Calculated properties

BGO (bismuth germanate) / r²SCAN / enthalpy of formation -1.60 eV atom⁻¹
BaTe3 (barium tritelluride) in P-421m / HSEsol / enthalpy of formation -1.05 eV atom⁻¹
Ce3Sn7 in Cmmm / r²SCAN / enthalpy of formation -0.63 eV atom⁻¹
YPt2Si in Pnma / r²SCAN / enthalpy of formation -1.24 eV atom⁻¹
Sr4Cu2O7 in Cmmm / r2SCAN+U / enthalpy of formation -2.10 eV atom⁻¹
MnFe4Si3 in Amm2 / r²SCAN / enthalpy of formation -0.27 eV atom⁻¹
Hf2O in Pnnm / r²SCAN / enthalpy of formation -1.88 eV atom⁻¹
Mg2Rh3Al in P-3m1 / r²SCAN / enthalpy of formation -0.76 eV atom⁻¹
FeCo4Ni8 in C2/m / r²SCAN / enthalpy of formation -0.02 eV atom⁻¹
MgCrB4 in Pbam, spin polarization neglected / r²SCAN / enthalpy of formation -0.24 eV atom⁻¹
Sc3Zr2Si3 in P63/mcm / r²SCAN / enthalpy of formation -0.79 eV atom⁻¹
Mn6Fe7 in C2/m / r²SCAN / enthalpy of formation 0.10 eV atom⁻¹